{"compound": "Ta", "space_group": "Im-3m", "system": "substitutional Pd (Ta site) at the 1/2⟨111⟩ dislocation of edge character, 1/2⟨111⟩(110) slip system, dislocation line along ⟨112⟩, one defect every 8.0 Å along the dislocation", "method": "DFT-PBEsol", "distance from Pd to its nearest atom (at the core) [Å]": 2.56, "Löwdin charge of Pd (at the core) [e]": 0.39, "distance of its best site from the core's centre [Å]": 0.9, "excess Voronoi volume of its best site in the clean core [%]": -2.7}
{"compound": "IrCp(CO)2 adsorbed on Ir(111) precovered with 5.6 CO per nm²", "system": "A = 1.61 nm²", "method": "RPBE//rev-vdW-DF2", "remark": "the same calculation in rev-vdW-DF2 missed its lab check on clean surfaces; an adsorbate's ring lies on the surface, and has nearly left its metal", "adsorption energy (negative if bound) [eV]": 0.53, "change in adsorption energy from the clean surface (positive if weaker) [eV]": 1.89}